Simulation summary

At the r2SCAN+SOC level, a neutral gold-site vacancy (VAu) in Pd5Au2Ag (Pbam) (32-atom cell, from the pure elements) (remark: doubtful: it includes the strain energy of another functional's geometry) shows a formation energy of 1.7 eV.
According to r2SCAN meta-GGA, a neutral strontium-site vacancy (VSr) (site 2 of 2) in Sr3ScIn12 (P4/mmm) (32-atom cell, from the pure elements) has a formation energy of 2.1 eV.
According to DFT (PBEsol), a neutral selenium-site vacancy (VSe) (2-fold site) in Al5As3Se3 (Pm) (33-atom cell, from the pure elements) has a formation energy of 2.2 eV.
According to r2SCAN+SOC, neutral antisite molybdenum on the tantalum sublattice (MoTa) (site 1 of 2) in Ta3Mo5 (Cmmm) (32-atom cell, Mo-rich) (remark: doubtful: it includes the strain energy of another functional's geometry) has a formation energy of -0.1 eV.
At the r2SCAN+SOC level, a neutral gold-site vacancy (VAu) (site 3 of 4) in Au3CuSn4 (P-3m1) (48-atom cell, from the pure elements) (remark: doubtful: it includes the strain energy of another functional's geometry) shows a formation energy of 0.8 eV.
According to DFT (PBEsol), neutral oxygen at an interstitial site (O_{i}) in In8Te3Se4S (Pm) (32-atom cell, from the pure elements) (remark: doubtful: it includes the strain energy of another functional's geometry) has a formation energy of -1.6 eV.
According to HSE06 hybrid DFT, a neutral fluorine-site vacancy (VF) (site 2 of 2) in sodium nickel fluoride (Cmcm) (30-atom cell, from the pure elements) (remark: not the ground state; doubtful: it includes the strain energy of another functional's geometry) has a formation energy of 5.1 eV.
At the r2SCAN+D3(BJ)-ATM level, a neutral tungsten-site vacancy (VW) (next to 3 Mo, 3 Ta and 2 W) in Ta4W3Mo4 (C2/m) (44-atom cell, from the pure elements) shows a formation energy of 4.3 eV.
At the HSE06 hybrid DFT level, a neutral Bi vacancy in Sr2Bi2O5 (P21/c) (36-atom cell, from the pure elements) (remark: doubtful: it includes the strain energy of another functional's geometry) shows a formation energy of 4.9 eV.
According to PET-OMat-S (machine-learned potential), a neutral antimony-site vacancy (VSb) (site 1 of 2) in a sheet of Sb3Se4 (28-atom cell, Sb-rich) has a formation energy of -0.7 eV.
According to DFT (PBEsol), a neutral Na vacancy (site 1 of 2) in NaMoO2 (P-1) (32-atom cell, from the pure elements) has a formation energy of 0.7 eV.
At the DFT (PBEsol) level, a neutral fluorine self-interstitial (F_{i}) in RaWF6 (R-3m) (24-atom cell, from the pure elements) (remark: doubtful: it relaxed to a cell whose proportions differ from the given one's by over 8%) shows a formation energy of -4.0 eV.
According to r2SCAN meta-GGA, a neutral Ge interstitial in LaCoGe (P4/nmm) (24-atom cell, from the pure elements) (remark: doubtful: it includes the strain energy of another functional's geometry) has a formation energy of 2.4 eV.
According to HSE06 hybrid DFT, a neutral B interstitial in Ta3Cr (P4/mmm) (32-atom cell, Cr-rich) (remark: doubtful: it includes the strain energy of another functional's geometry) has a formation energy of -0.6 eV.
At the r2SCAN+D3(BJ)-ATM level, a neutral titanium-site vacancy (VTi) (site 1 of 2) in ZrTi3O8 (P-4m2) (48-atom cell, from the pure elements) (remark: doubtful: the cell isn't fully relaxed) shows a formation energy of 16.9 eV.
According to DFT (PBEsol), neutral antisite manganese on the rubidium sublattice (MnRb) in Rb2Mn3Se4 (Ibam) (36-atom cell, from the pure elements) (remark: not the ground state) has a formation energy of 4.0 eV.